Relaxed structures from a DFT study of a Ga vacancy near the interface of Si3N4 on the polar faces of Al0.25Ga0.75N

They can include metastable forms and reference structures, such as a clean host or a free molecule. Learned potentials proposed many of the starting structures, and made any amorphous part.

A periodic cell (Al20Ga54H21N146Si50, charge +4, net moment 1 μB), relaxed in r2SCAN:
291
Lattice="11.4786 0 0 -0.4415 11.4701 0 -0.3003 -0.2072 23.7841" pbc="T T T"
H 7.1 10.353 0.028
N 10.134 1.193 0.436
N -0.006 6.626 0.53
N 9.122 4.39 0.68
N 6.905 1.962 0.807
N 3.764 2.687 0.818
N 0.704 3.529 0.81
N 6.034 4.992 0.785
N 2.084 8.874 0.772
N 10.47 9.666 0.762
N 4.231 11.051 0.754
N 3.06 5.774 0.932
N 8.237 7.347 0.917
N 5.184 8.025 0.906
Ga 3.252 0.849 1.029
N 7.369 10.426 1.002
N 1.525 0.394 1.141
Ga 8.66 2.488 1.244
Al 0.284 1.723 1.324
Ga 10.071 7.844 1.321
Al 9.163 10.96 1.276
Ga 5.614 3.167 1.438
Ga 10.895 4.866 1.394
Ga 1.75 7.021 1.356
Al 0.748 10.092 1.354
Ga 6.449 0.275 1.473
Ga 2.519 4.081 1.457
Ga 7.779 5.549 1.459
Al 4.716 6.248 1.454
Ga 6.928 8.62 1.534
Ga 3.842 9.298 1.49
N 0.053 1.985 3.158
N 0.739 9.746 3.194
N 9.132 10.933 3.203
N 8.68 2.498 3.256
N 10.894 4.863 3.3
N 1.698 7.064 3.349
N 10.037 7.828 3.276
N 6.316 0.198 3.413
N 5.496 3.245 3.401
N 2.519 4.034 3.402
N 7.754 5.514 3.373
N 4.779 6.306 3.373
N 6.897 8.601 3.441
N 3.847 9.294 3.411
Al 3.015 5.808 3.937
Ga 10.442 9.65 3.92
Ga 9.984 1.209 3.95
Ga 6.892 1.99 3.974
Ga 0.749 3.581 3.975
Ga 9.142 4.271 3.956
Al 6.02 5.019 3.992
Ga -0.083 6.617 3.986
Ga 8.274 7.321 3.978
Al 5.188 8.049 4.022
Al 2.135 8.779 4
Ga 7.352 10.422 3.974
Ga 3.728 2.756 4.159
Ga 4.179 11.044 4.193
N 2.817 0.759 4.427
N 2.015 0.542 5.601
N 10.152 1.22 5.875
N 7.007 1.95 5.928
N 0.801 3.582 5.908
N 9.26 4.298 5.895
N 6.121 5.048 5.867
N 3.007 5.841 5.856
N -0.025 6.569 5.93
N 8.353 7.371 5.905
N 5.204 8.119 5.897
N 2.209 8.83 5.88
N 10.586 9.689 5.851
N 7.45 10.454 5.913
N 3.941 2.797 6.049
N 4.43 11.095 6.091
Ga 0.917 10.15 6.444
Ga 0.458 1.773 6.453
Ga 8.795 2.501 6.519
Al 10.981 4.817 6.525
Ga 7.89 5.568 6.503
Ga 4.786 6.314 6.538
Al 1.726 7.085 6.501
Ga 10.134 7.892 6.524
Ga 6.991 8.64 6.514
Ga 9.242 10.918 6.542
Al 6.606 0.202 6.577
Ga 5.73 3.287 6.588
Ga 2.579 4.085 6.589
Al 3.926 9.33 6.582
Ga 3.63 1.004 6.698
N 0.477 1.685 8.437
N 11.012 4.79 8.413
N 7.849 5.559 8.434
N 1.744 7.097 8.384
N 3.946 9.314 8.449
N 0.892 10.224 8.432
N 6.573 0.213 8.466
N 8.793 2.498 8.451
N 5.671 3.285 8.532
N 2.632 4.014 8.526
N 4.845 6.309 8.493
N 10.133 7.92 8.458
N 6.965 8.626 8.451
N 9.239 10.915 8.479
N 3.469 1.004 8.59
Ga 9.219 4.312 9.028
Ga -0.024 6.604 9.027
Ga 8.341 7.366 9.014
Ga 10.134 1.234 9.079
Ga 7.023 1.993 9.115
Al 3.936 2.775 9.141
Ga 0.854 3.508 9.118
Al 6.137 5.039 9.072
Ga 3.039 5.828 9.113
Al 5.251 8.079 9.052
Ga 2.167 8.863 9.104
Ga 7.464 10.4 9.097
Ga 4.358 11.111 9.105
Al 1.746 0.455 9.163
Ga 10.599 9.702 9.152
N 9.211 4.311 10.948
N -0.003 6.641 10.946
N 8.362 7.385 10.921
N 5.23 8.078 10.934
N 10.105 1.297 11.028
N 3.933 2.762 11.036
N 6.149 5.004 10.965
N 4.287 11.041 11.03
N 1.704 0.452 11.082
N 7.067 1.976 11.081
N 0.835 3.487 11.125
N 2.984 5.837 11.069
N 2.188 8.805 11.07
N 7.458 10.407 11.05
N 10.588 9.753 11.175
Ga 10.978 4.866 11.517
Ga 6.494 0.161 11.596
Al 8.818 2.575 11.573
Ga 5.709 3.23 11.634
Ga 7.888 5.625 11.576
Ga 4.809 6.27 11.565
Ga 10.114 7.908 11.589
Ga 7.004 8.597 11.567
Al 3.94 9.26 11.607
Ga 3.492 0.951 11.722
Al 0.372 1.701 11.657
Ga 2.623 4.04 11.735
Al 1.676 7.073 11.672
Ga 9.162 11.025 11.732
Ga 0.954 10.114 11.852
H 0.249 1.529 13.238
H 3.705 1.117 13.298
N 6.114 0.003 13.425
N 8.956 2.943 13.381
N 10.787 5.206 13.444
N 8.069 5.774 13.498
N 4.995 6.11 13.477
N 9.996 7.826 13.487
N 6.98 8.285 13.457
N 1.412 7.121 13.556
N 4.057 8.69 13.56
N 3.004 4.255 13.701
N 9.043 -0.002 13.791
N 5.604 3.142 13.764
N 1.565 9.813 13.805
H -0.026 4.539 13.859
Si 9.144 4.565 13.925
H 4.258 9.63 13.944
H 6.588 3.38 13.954
Si 8.399 7.418 14
Si -0.219 6.841 14.103
Si 5.489 7.636 14.051
H 0.45 2.675 14.29
Si 4.645 4.654 14.26
Si 2.387 8.339 14.315
H 9.345 10.972 14.339
Si 5.657 1.337 14.445
Si 6.985 11.173 14.477
Si 8.857 1.715 14.553
N 0.541 3.413 15.004
Si 0.89 10.604 15.089
N 7.287 1.376 15.153
Si 2.132 3.944 15.175
N 1.53 0.81 15.357
N 10.667 10.658 15.522
N 9.186 4.326 15.598
N 3.333 2.792 15.712
N 8.464 7.857 15.714
N 4.665 0.505 15.755
N 10.101 1.845 15.77
N 5.689 7.657 15.763
N 6.591 10.182 15.789
N -0.39 6.795 15.862
Si 10.596 3.468 16.026
N 4.742 4.849 15.98
N 2.808 8.05 16.01
Si -0.098 0.816 16.123
Si 3.029 1.185 16.105
H 9.018 5.13 16.186
N 1.955 5.288 16.259
Si 7.037 8.595 16.288
Si 9.803 7.59 16.738
Si 4.373 7.947 16.75
N 1.278 10.032 16.735
Si 5.268 10.881 16.761
H 6.429 2.079 16.935
Si 4.557 3.366 16.862
Si 0.481 5.762 16.991
Si 3.452 5.418 17.068
Si -0.369 10.207 17.135
Si 2.507 9.183 17.428
N 4.24 9.599 17.379
N 11.065 4.222 17.466
N 5.696 2.373 17.59
H 6.794 6.066 17.711
N 2.599 1.372 17.761
N 10.299 8.921 17.791
N -0.14 0.32 17.86
N 6.837 0.132 18.029
N 9.398 6.462 17.965
N 4.051 6.723 17.965
N 7.087 8.778 18.005
H 1.961 0.663 18.101
N 3.483 4.011 18.053
H 8.76 2.136 18.422
N 0.595 6.746 18.429
Si 7.928 5.988 18.642
Si 7.358 10.377 18.723
Si 2.654 2.735 18.787
Si 10.052 3.881 18.902
Si 5.911 1.277 19.014
N 9.622 2.208 18.961
N 8.346 4.435 19.206
Si 10.582 6.482 19.223
N 2.094 8.858 19.17
Si 10.349 0.696 19.259
N 8.965 10.681 19.345
Si 10.093 9.335 19.459
Si 6.502 8.158 19.554
Si 4.276 6.293 19.681
Si 1.603 7.274 19.74
N 4.966 -0.053 19.827
N 1.279 3.031 19.817
N 10.918 4.968 19.939
N 3.781 2.314 19.992
N 5.424 4.923 20.016
N 2.553 5.882 20.139
N 7.551 6.922 20.094
N 4.908 7.927 20.131
N 6.376 2.479 20.236
N 9.877 7.769 20.179
N 6.632 9.774 20.171
N 2.111 0.318 20.341
Si 7.103 4.034 20.297
Si 1.704 10.066 20.408
Si 1.117 4.656 20.469
N -0.056 9.869 20.459
Si 3.74 0.746 20.64
Si 4.878 3.387 20.598
Si 4.776 9.741 20.641
Si 1.092 1.595 20.889
N 10.958 0.933 20.986
H -0.425 10.675 20.988
N 0.566 7.351 21.332
Si 8.666 7.375 21.391
H 0.152 8.283 21.382
N 3.115 9.866 21.512
Si 7.247 10.112 21.773
N 8.326 0.3 21.982
N 7.311 4.32 22.037
N 0.755 4.839 22.178
N 9.503 6.022 22.224
N 8.206 8.772 22.193
N 3.992 0.926 22.348
H 7.512 0.851 22.279
Si 9.761 1.265 22.35
N 4.478 3.659 22.256
N 5.515 10.143 22.259
N 1.624 2.282 22.393
N 10.071 3.044 22.358
H 5.451 6.141 22.422
Si -0.219 6.222 22.51
Si 8.912 4.39 22.697
Si 5.735 4.745 22.815
Si 4.032 10.804 22.778
Si 3.389 2.45 22.855
Si 0.327 3.359 22.877
H 1.913 8.618 23.542
H 10.046 9.409 23.527
H 7.865 7.277 23.691
H 4.908 7.864 23.668

A periodic cell (Al20Ga54H21N146Si50, charge +4, net moment 1 μB), relaxed in r2SCAN:
291
Lattice="11.4786 0 0 -0.4415 11.4701 0 -0.3003 -0.2072 23.7841" pbc="T T T"
H 7.284 10.349 0.011
N 10.191 1.24 0.431
N 0.045 6.69 0.55
N 10.502 9.709 0.622
N 9.173 4.451 0.673
N 2.137 8.942 0.709
Al 0.799 10.235 0.717
N 6.975 2.022 0.762
N 3.803 2.754 0.826
N 0.742 3.582 0.812
N 6.083 5.073 0.763
N 4.287 11.12 0.769
N 8.326 7.421 0.941
N 5.239 8.094 0.909
N 3.08 5.884 0.994
N 7.476 10.464 0.996
N 1.597 0.437 1.095
Ga 8.723 2.552 1.219
Al 0.351 1.761 1.304
Al 9.255 11.019 1.282
Ga 6.543 0.318 1.406
Ga 3.363 0.928 1.448
Ga 5.677 3.231 1.386
Ga 2.562 4.152 1.435
Ga 10.946 4.928 1.395
Ga 7.836 5.617 1.442
Ga 1.768 7.126 1.407
Ga 10.159 7.917 1.358
Al 4.769 6.32 1.453
Ga 6.99 8.675 1.54
Ga 3.898 9.378 1.49
N 0.12 2.027 3.147
N 8.768 2.576 3.227
N 9.267 10.979 3.206
N 3.776 1.068 3.308
N 5.67 3.374 3.342
N 10.97 4.954 3.308
N 10.192 8.023 3.317
N 6.574 0.238 3.353
N 2.569 4.137 3.385
N 7.847 5.616 3.365
N 4.832 6.373 3.37
N 1.736 7.322 3.4
N 6.963 8.65 3.447
N 3.91 9.368 3.416
Ga 10.033 1.276 3.933
Ga 6.988 2.053 3.928
Ga 9.208 4.339 3.945
Al 3.045 5.916 3.921
Ga 3.903 2.863 3.995
Ga 0.814 3.623 3.966
Al 6.103 5.104 3.974
Ga -0.014 6.711 4.02
Ga 8.369 7.41 3.981
Al 5.24 8.101 4.02
Ga 7.479 10.452 3.971
Ga 4.423 11.138 4.045
Ga 10.571 9.84 4.085
Al 2.238 9.008 4.188
N 1.076 10.742 4.417
N 1.656 0.119 5.581
N 2.999 5.806 5.843
N 10.059 1.182 5.863
N 6.978 1.942 5.891
N 3.861 2.692 5.912
N 0.778 3.481 5.898
N 9.253 4.281 5.888
N 6.095 5.016 5.854
N 8.333 7.334 5.908
N 5.202 8.105 5.896
N 7.426 10.435 5.917
N -0.02 6.53 5.957
N 2.206 8.77 6.026
N 10.498 9.595 5.985
N 4.398 11.07 5.973
Ga 0.35 1.65 6.438
Al 6.562 0.196 6.538
Ga 3.461 0.864 6.462
Ga 8.749 2.49 6.509
Ga 5.657 3.229 6.531
Ga 2.565 4.012 6.525
Al 10.98 4.762 6.52
Ga 7.864 5.531 6.496
Ga 4.775 6.294 6.526
Al 1.735 7.02 6.544
Ga 6.984 8.62 6.516
Ga 10.088 7.804 6.574
Al 3.934 9.319 6.59
Ga 9.182 10.889 6.594
Ga 0.799 9.955 6.681
N 6.533 0.187 8.434
N 3.392 0.941 8.44
N 0.432 1.627 8.426
N 8.762 2.47 8.443
N 10.993 4.746 8.41
N 7.822 5.52 8.429
N 1.728 7.04 8.422
N 5.623 3.246 8.483
N 2.609 3.965 8.476
N 4.823 6.282 8.484
N 10.105 7.861 8.503
N 6.948 8.595 8.454
N 3.936 9.293 8.455
N 9.203 10.883 8.521
N 0.844 10.132 8.58
Ga 9.197 4.281 9.025
Al 6.104 4.997 9.047
Ga 8.307 7.321 9.03
Ga 10.095 1.206 9.096
Ga 6.986 1.967 9.085
Al 3.89 2.701 9.062
Ga 0.835 3.458 9.09
Ga 3.027 5.763 9.105
Ga -0.04 6.553 9.05
Al 5.234 8.051 9.052
Ga 2.173 8.797 9.149
Ga 7.416 10.377 9.101
Ga 4.305 11.107 9.061
Al 1.713 0.411 9.159
Ga 10.534 9.646 9.223
N 9.192 4.289 10.946
N 6.124 4.971 10.947
N 8.336 7.353 10.935
N 5.212 8.054 10.934
N 10.077 1.275 11.041
N 3.902 2.712 10.979
N -0.017 6.608 10.967
N 4.257 11.028 11.001
N 1.679 0.425 11.079
N 7.042 1.954 11.057
N 0.817 3.455 11.106
N 2.97 5.793 11.064
N 2.181 8.765 11.103
N 7.425 10.387 11.054
N 10.549 9.722 11.222
Ga 10.962 4.831 11.521
Ga 6.461 0.145 11.579
Al 8.789 2.556 11.572
Ga 5.67 3.197 11.593
Ga 7.861 5.593 11.581
Ga 4.792 6.245 11.556
Ga 10.092 7.866 11.607
Ga 6.985 8.574 11.57
Al 3.929 9.244 11.607
Ga 3.464 0.924 11.713
Al 0.351 1.677 11.656
Ga 2.608 3.995 11.714
Al 1.668 7.031 11.686
Ga 9.13 11.005 11.751
Ga 0.933 10.086 11.855
H 0.24 1.527 13.241
H 3.672 1.104 13.283
N 6.105 0.01 13.419
N 8.931 2.935 13.381
N 10.777 5.186 13.45
N 8.053 5.759 13.504
N 4.989 6.104 13.468
N 9.987 7.797 13.502
N 6.973 8.277 13.461
N 1.41 7.097 13.57
N 4.052 8.684 13.565
N 5.593 3.129 13.744
N 2.999 4.239 13.691
N 9.036 -0.013 13.794
N 1.554 9.798 13.81
H 6.582 3.37 13.904
H -0.039 4.517 13.868
Si 9.132 4.554 13.935
Si 8.387 7.404 14.013
H 4.25 9.621 13.956
Si -0.224 6.82 14.12
Si 5.483 7.628 14.051
Si 4.641 4.647 14.246
H 0.458 2.677 14.304
Si 2.378 8.33 14.31
H 9.337 10.961 14.344
Si 5.662 1.345 14.442
Si 6.977 11.165 14.472
Si 8.858 1.709 14.556
N 0.546 3.417 15.018
N 7.285 1.369 15.149
Si 0.887 10.598 15.094
Si 2.134 3.956 15.176
N 1.534 0.806 15.351
N 10.666 10.663 15.521
N 9.185 4.324 15.609
N 3.333 2.798 15.709
N 8.46 7.856 15.719
N 4.672 0.521 15.76
N 10.104 1.85 15.764
N 5.685 7.656 15.762
N 6.586 10.179 15.786
N -0.383 6.799 15.874
Si 10.599 3.475 16.041
N 4.747 4.85 15.967
N 2.81 8.05 16.017
Si -0.097 0.82 16.12
Si 3.022 1.191 16.107
H 9.013 5.128 16.198
N 1.966 5.302 16.271
Si 7.034 8.591 16.296
Si 9.803 7.598 16.748
N 1.274 10.029 16.739
Si 4.564 3.369 16.848
Si 4.379 7.947 16.758
Si 5.285 10.897 16.764
H 6.45 2.092 16.941
Si 0.488 5.78 17.02
Si 3.47 5.429 17.069
Si -0.376 10.214 17.14
N 4.224 9.612 17.35
N 11.078 4.234 17.474
Si 2.492 9.184 17.455
N 5.695 2.364 17.578
H 6.807 6.073 17.711
N 2.594 1.386 17.759
N 10.291 8.935 17.79
N -0.133 0.335 17.852
N 6.847 0.138 18.029
N 3.499 4.017 18.043
N 9.403 6.461 17.959
N 4.07 6.731 17.968
N 7.067 8.783 18.01
H 1.948 0.683 18.099
H 8.753 2.167 18.468
N 0.607 6.775 18.45
Si 7.932 6.016 18.657
Si 7.369 10.379 18.731
Si 2.665 2.745 18.791
Si 10.062 3.91 18.912
Si 5.912 1.282 19.018
N 9.639 2.231 18.963
N 8.358 4.454 19.206
Si 10.573 6.531 19.236
N 2.115 8.875 19.188
Si 10.356 0.711 19.255
N 8.975 10.697 19.348
Si 10.105 9.33 19.483
Si 6.5 8.155 19.576
Si 4.278 6.312 19.693
N 4.974 -0.052 19.814
N 1.306 3.056 19.825
Si 1.611 7.295 19.791
N 10.934 5 19.939
N 3.823 2.32 19.959
N 5.426 4.931 20.01
N 2.569 5.888 20.13
N 7.513 6.904 20.115
N 4.894 7.951 20.139
N 6.394 2.504 20.217
N 9.898 7.801 20.177
N 6.641 9.78 20.177
N 2.132 0.348 20.347
Si 7.118 4.067 20.298
Si 1.716 10.093 20.422
Si 1.131 4.686 20.469
N -0.034 9.912 20.455
Si 3.764 0.764 20.643
Si 4.889 3.399 20.61
Si 4.781 9.753 20.668
Si 1.113 1.622 20.897
H -0.399 10.739 20.95
N 10.976 0.961 20.981
Si 8.698 7.409 21.345
N 0.692 7.405 21.406
H 0.161 8.275 21.366
N 3.126 9.904 21.536
Si 7.261 10.142 21.767
N 8.348 0.333 21.989
N 7.34 4.353 22.032
N 0.785 4.871 22.183
N 9.549 6.07 22.227
N 8.235 8.806 22.186
H 7.543 0.874 22.33
N 4.052 0.972 22.324
Si 9.788 1.303 22.338
N 4.496 3.679 22.262
N 5.53 10.179 22.265
N 1.639 2.302 22.402
N 10.098 3.079 22.354
H 5.457 6.176 22.381
Si -0.16 6.279 22.509
Si 8.951 4.443 22.683
Si 5.757 4.79 22.793
Si 4.05 10.864 22.805
Si 3.408 2.446 22.89
Si 0.354 3.392 22.876
H 9.819 9.347 23.445
H 2.054 8.54 23.505
H 7.988 7.365 23.712
H 4.974 7.946 23.672

A periodic cell (Al20Ga54H21N146Si50, charge +3), relaxed in r2SCAN:
291
Lattice="11.4786 0 0 -0.4415 11.4701 0 -0.3003 -0.2072 23.7841" pbc="T T T"
H 7.382 10.323 0.008
N 10.231 1.182 0.271
Al 0.591 1.667 0.502
N 0.044 6.663 0.538
N 9.167 4.431 0.662
N 7.001 1.998 0.816
N 0.699 3.569 0.787
N 6.081 5.032 0.781
N 4.29 11.1 0.824
N 3.797 2.685 0.904
N 8.336 7.385 0.927
N 5.268 8.054 0.904
N 2.128 8.945 0.944
N 10.649 9.713 0.897
N 3.098 5.824 0.992
N 7.521 10.451 1.001
N 1.652 0.416 1.053
Ga 8.772 2.521 1.145
Al 9.314 11.006 1.241
Ga 10.166 7.889 1.328
Ga 6.554 0.276 1.383
Ga 5.688 3.201 1.399
Ga 2.538 4.113 1.41
Ga 10.931 4.912 1.367
Ga 7.832 5.587 1.438
Al 4.779 6.283 1.446
Ga 1.788 7.077 1.37
Ga 7.019 8.651 1.512
Ga 3.943 9.329 1.516
Ga 3.346 0.87 1.56
Al 0.885 10.236 1.579
N 8.848 2.532 3.195
N 9.296 10.969 3.188
N 10.966 4.898 3.293
N 10.172 7.934 3.299
N 6.516 0.198 3.352
N 5.609 3.272 3.365
N 2.584 4.047 3.372
N 7.846 5.547 3.364
N 4.865 6.318 3.365
N 1.761 7.163 3.383
N 6.999 8.608 3.427
N 3.977 9.281 3.438
N 1.073 10.307 3.543
N 3.276 0.756 3.588
Ga 6.971 2 3.92
Al 3.097 5.865 3.907
Ga 9.844 1.17 4.016
Ga 3.84 2.709 4.036
Ga 9.212 4.303 3.959
Al 6.101 5.032 3.978
Ga -0.007 6.696 4.013
Ga 8.382 7.358 3.978
Al 5.288 8.047 4.026
Ga 10.621 9.743 3.984
Ga 7.447 10.407 3.962
N 1.872 0.329 4.098
Ga 0.881 3.884 4.075
Al 2.259 8.862 4.07
Ga 4.378 11.062 4.091
N 1.839 0.356 5.634
N 3.038 5.809 5.829
N 10.152 1.209 5.863
N 7.042 1.937 5.879
N 3.929 2.718 5.939
N 0.81 3.527 5.907
N 9.288 4.287 5.889
N 6.143 5.014 5.85
N 0.012 6.538 5.942
N 8.386 7.346 5.903
N 5.254 8.096 5.895
N 2.248 8.801 5.934
N 10.595 9.642 5.895
N 7.486 10.441 5.901
N 4.454 11.08 6.009
Ga 0.468 1.684 6.462
Ga 8.794 2.508 6.537
Ga 5.719 3.24 6.547
Ga 7.901 5.55 6.508
Ga 4.819 6.294 6.535
Al 1.772 7.054 6.52
Ga 7.028 8.622 6.525
Ga 0.908 10.076 6.536
Al 6.618 0.192 6.554
Ga 3.555 0.915 6.551
Ga 2.641 4.038 6.568
Al 10.992 4.798 6.557
Ga 10.151 7.853 6.556
Al 3.971 9.32 6.57
Ga 9.258 10.876 6.578
N 6.582 0.199 8.438
N 0.476 1.659 8.425
N 8.799 2.482 8.449
N 11.026 4.766 8.42
N 7.859 5.536 8.428
N 1.761 7.067 8.39
N 3.968 9.301 8.433
N 3.454 0.97 8.486
N 5.668 3.258 8.484
N 2.646 3.984 8.488
N 4.859 6.29 8.476
N 10.145 7.893 8.476
N 6.984 8.611 8.451
N 0.892 10.177 8.481
N 9.249 10.896 8.494
Ga 9.228 4.298 9.049
Ga 8.349 7.342 9.035
Ga 10.137 1.216 9.103
Ga 7.017 1.976 9.117
Al 3.935 2.729 9.113
Ga 0.874 3.483 9.131
Al 6.139 5.009 9.068
Ga 3.056 5.796 9.122
Ga -0.003 6.582 9.053
Al 5.263 8.063 9.055
Ga 2.195 8.832 9.127
Ga 7.461 10.39 9.115
Ga 4.352 11.108 9.082
Al 1.757 0.427 9.159
Ga 10.601 9.675 9.204
N 8.361 7.367 10.93
N 5.231 8.066 10.927
N 10.1 1.282 11.035
N 3.926 2.74 10.999
N 9.215 4.298 10.953
N 6.148 4.979 10.95
N 2.985 5.82 11.05
N 0.001 6.622 10.959
N 4.283 11.035 11.006
N 1.703 0.435 11.062
N 7.063 1.965 11.069
N 0.837 3.466 11.113
N 2.197 8.788 11.077
N 7.45 10.398 11.057
N 10.581 9.739 11.201
Ga 10.987 4.845 11.542
Ga 6.481 0.155 11.612
Al 8.811 2.564 11.585
Ga 7.877 5.606 11.596
Ga 4.805 6.251 11.577
Ga 10.115 7.886 11.617
Ga 6.999 8.581 11.582
Al 3.946 9.25 11.619
Ga 3.486 0.947 11.72
Al 0.378 1.682 11.66
Ga 5.688 3.211 11.654
Al 1.686 7.052 11.694
Ga 2.623 4.032 11.794
Ga 9.15 11.014 11.773
Ga 0.963 10.102 11.877
H 0.254 1.474 13.232
H 3.654 1.097 13.289
N 6.086 0.013 13.435
N 8.948 2.937 13.383
N 10.795 5.191 13.457
N 8.075 5.763 13.501
N 5.011 6.096 13.467
N 9.988 7.814 13.502
N 6.972 8.275 13.459
N 1.391 7.147 13.555
N 4.055 8.684 13.559
N 5.572 3.134 13.742
N 2.946 4.267 13.666
N 9.018 -0.009 13.798
N 1.576 9.832 13.805
H -0.018 4.528 13.891
Si 9.146 4.557 13.94
H 6.542 3.393 13.964
Si 8.388 7.41 14.013
H 4.259 9.618 13.955
Si -0.218 6.835 14.123
Si 5.481 7.61 14.053
Si 4.547 4.649 14.23
H 0.438 2.647 14.309
Si 2.378 8.341 14.32
H 9.32 10.97 14.357
Si 5.618 1.347 14.475
Si 6.955 11.176 14.495
Si 8.835 1.718 14.567
N 0.54 3.386 15.014
Si 2.16 3.899 15.131
Si 0.89 10.607 15.095
N 7.264 1.38 15.162
N 1.52 0.808 15.377
N 10.66 10.649 15.504
N 9.188 4.312 15.607
N 3.355 2.746 15.73
N 8.442 7.854 15.716
N 4.647 0.477 15.781
N 10.086 1.835 15.767
N 5.667 7.653 15.764
N 6.575 10.178 15.803
N -0.405 6.785 15.873
Si 10.603 3.455 16.035
N 4.691 4.84 15.965
N 2.789 8.049 16.012
Si -0.109 0.807 16.115
Si 3.008 1.184 16.155
H 9.014 5.106 16.208
N 1.929 5.255 16.257
Si 7.013 8.584 16.3
Si 9.78 7.578 16.744
N 1.261 10.024 16.739
Si 4.35 7.933 16.756
Si 5.242 10.866 16.779
Si 4.516 3.353 16.862
H 6.398 2.075 16.963
Si 0.477 5.753 17.008
Si 3.419 5.399 17.064
Si -0.393 10.192 17.124
Si 2.486 9.177 17.445
N 4.22 9.581 17.398
N 11.05 4.211 17.481
N 5.672 2.381 17.618
H 6.753 6.058 17.719
N -0.173 0.311 17.839
N 2.568 1.355 17.811
N 10.273 8.915 17.778
N 9.355 6.436 17.944
N 6.803 0.123 18.046
N 4.028 6.708 17.966
N 7.037 8.758 18.018
N 3.466 4.012 18.082
H 1.983 0.625 18.19
H 8.717 2.161 18.374
N 0.565 6.753 18.451
Si 7.883 6.013 18.66
Si 7.317 10.354 18.73
Si 2.637 2.739 18.81
N 9.57 2.214 18.929
Si 10.005 3.9 18.896
Si 5.881 1.276 19.027
Si 10.287 0.686 19.198
N 8.3 4.446 19.215
Si 10.52 6.523 19.223
N 2.069 8.873 19.191
N 8.923 10.669 19.324
Si 10.062 9.307 19.467
Si 6.439 8.13 19.576
Si 4.221 6.291 19.684
N 4.924 -0.047 19.845
Si 1.564 7.298 19.783
N 1.271 3.043 19.879
N 10.877 4.986 19.937
N 3.736 2.319 20.042
N 5.364 4.911 20.076
N 2.512 5.88 20.131
N 7.449 6.882 20.123
N 4.835 7.929 20.149
N 9.855 7.79 20.166
N 6.568 9.761 20.174
N 6.345 2.483 20.275
Si 7.045 4.066 20.295
N 2.071 0.333 20.393
Si 1.089 4.697 20.429
N -0.088 9.904 20.441
Si 1.653 10.074 20.434
Si 4.839 3.371 20.647
Si 3.705 0.748 20.67
Si 4.718 9.738 20.665
N 10.886 0.959 20.924
Si 1.024 1.595 20.889
H -0.462 10.713 20.946
Si 8.648 7.428 21.318
N 0.667 7.422 21.415
H 0.116 8.281 21.356
N 3.07 9.887 21.551
Si 7.186 10.122 21.756
N 8.243 0.345 21.903
H 7.411 0.941 21.95
N 7.285 4.361 22.046
Si 9.684 1.299 22.213
N 0.767 4.894 22.157
N 9.511 6.084 22.231
N 8.168 8.804 22.191
N 10.016 3.099 22.305
N 4.449 3.639 22.325
N 5.468 10.151 22.284
N 3.978 0.929 22.37
H 5.368 6.163 22.435
N 1.415 2.184 22.515
Si -0.192 6.302 22.476
Si 8.898 4.47 22.657
Si 0.243 3.464 22.814
Si 5.713 4.777 22.8
Si 3.986 10.816 22.827
Si 3.412 2.393 22.958
H 7.994 7.323 23.696
H 4.987 7.913 23.666
H 1.838 8.789 23.703
H 10.454 9.503 23.66
